| Crystal | Case | Theory | Remark | Nearest-neighbour Ni–Al spacing (minimum) [Å] | Nearest-neighbour Ni–Cu spacing (minimum) [Å] | q_Bader(Ni solute) [e] | Change in grain boundary normal expansion with respect to the clean boundary [Å] |
|---|---|---|---|---|---|---|---|
| Ni substituting for Al at the Σ5 (310)[001] symmetric tilt grain boundary in θ-CuAl2 | boundary loaded with 1.1 solute atoms per nm² | DFT (r2SCAN) | may include another fault beside the boundary | 2.34 | 2.54 | -2.40 | -0.09 |